Computed values

Ti2ZnN MAX phase, Ru substitutional on Zn (RuZn), 1 in 8 | r2SCAN meta-GGA | substitution energy: 0.32 eV